## monoclinic CsTl2NbTeSe3 (Cm, no. 8)
PET-OMat-S (machine-learned potential) results
B0: 8 GPa

## tetragonal Fe4Rh5Zn (P4/mmm, no. 123)
PBEsol results
B0: 222 GPa